DFT results

Crystal	Symmetry	Case	Theory	Remark	Dissolution energy of Hf from bulk Hf (Ni-rich) [eV]	Dissolution energy of Hf from bulk Hf (Al-rich) [eV]
cubic nickel monoaluminide (NiAl)	Pm-3m	Hf atom occupying a Ni lattice site, rich limits from the elemental reference phases or the onset of spontaneous vacancy formation, neglecting secondary compound phases	r2SCAN meta-GGA	not checked against measurements	2.92	1.87